Computed values

Ga2Pd3Mg3 (#63) was studied in PBEsol, where its V/N equals 16.8 A^3/atom.

Within r2SCAN, Cu_Mn (7-fold site) in Mn3LaGe2 (#194) (doped with 16.7% copper) (remark: doubtful: the cells may be in different spin or electronic states, so their differences needn't come from the stated change) is found to have an electronic density of states near the Fermi level (within about 0.4 eV) of 0.746 states/eV per atom, a spin polarisation in the vicinity of the Fermi level of -28.77 % and a net magnetic moment of the simulation cell (spin only) of 16.54 Bohr magnetons.

Within r2SCAN, the ordered In0.2Ga0.8Sb(1 0 0) surface (#82) (19.6-Å-thick slab) is found to have a calculated minimum direct band gap of 0.930 eV.

Within SCAN, the NaRbS(1 0 0) surface (#129) (4.7-Å-thick slab) (remark: doubtful: it includes the strain energy of another functional's geometry) is found to have a surface energy of 0.32 J m⁻².

Within HSE06, the (010) surface of InGeTe3 (P21/m) (10.6 Å film) (remark: doubtful: it includes the strain energy of another functional's geometry) is found to have a surface energy of 0.24 J m⁻².

Within r2SCAN, the (010) surface of Ca5MnP4 (Cm) (4.0 Å film) (remark: not the ground state) is found to have a mean nearest-neighbour distance of 2.597 angstrom, a distance between the top and bottom atomic planes of the slab of 4.739 angstrom and a shortest interatomic distance of 2.385 angstrom.

The (100) surface of Ag2GeSSe2 (Cmc21) (6.1 Å film) was studied in HSE06, where its IP equals 6.10 eV.

the CuCo2Zr2(1 0 1) surface (#127) (12.2-Å-thick slab) was studied in HSE06 (remark: doubtful: it includes the strain energy of another functional's geometry), where its surface energy equals 1.82 J m⁻².

Within PET-OMat-S (machine-learned potential), Cu3AgNi (#160) is found to have a frequency of the lowest Γ-point optical mode (negative values denote imaginary frequencies) of 57.62 cm⁻¹.

Ca substituting for Mg in Ba2MgAg7 (P-4m2) (1 in 4) was studied in LDA (remark: doubtful: it includes the strain energy of another functional's geometry), where its substitutional energy equals -0.16 eV.

N_i^{0} in Ir7V (#225) (Ir-rich case, periodic cell with 32 atoms) was studied in PBEsol, where its ΔEf equals 2.16 eV.

Within LDA, InNi3Sc4 (#12) is found to have an electronic density of states near the Fermi level (within about 0.4 eV) of 0.743 states/eV per atom.

Within HSE12s, the SnGe4Si(0 1 0) surface (#8) (8.2 Å thick hydrogen-passivated film) is found to have a calculated minimum direct band gap of 1.747 eV.

V_P^{0} in La3P2 (#166) (P-rich case, periodic cell with 35 atoms) was studied in vdW-DF2 (remark: doubtful: it includes the strain energy of another functional's geometry), where its ΔEf equals 3.73 eV.

Within PBEsol, O_i^{0} in WSi4C5 (#160) (supercell size: 40 atoms, reference: pure elements) is found to have a ΔEf of -0.83 eV.

ordered Cd0.125Zn0.875Se0.25Te0.75 (#25) was studied in r2SCAN, where its unit-cell parameter a equals 4.286 angstrom, its b equals 8.585 angstrom and its c-axis lattice parameter equals 12.09 angstrom.